First-principles data

orthorhombic Nb₂VSi₆ (C222) by r2SCAN → interband part of Im ε(ω) at a photon energy of 3 eV 20, interband part of Im ε(ω) at a photon energy of 5 eV 20
monoclinic Ba₂RhSn₂ (C2/m) by r2SCAN → interband part of Im ε(ω) at a photon energy of 0.5 eV 32, interband part of Im ε(ω) at a photon energy of 0.75 eV 24, interband part of Im ε(ω) at a photon energy of 1 eV 23, interband part of Im ε(ω) at a photon energy of 1.25 eV 18, interband part of Im ε(ω) at a photon energy of 1.5 eV 16, interband part of Im ε(ω) at a photon energy of 2 eV 12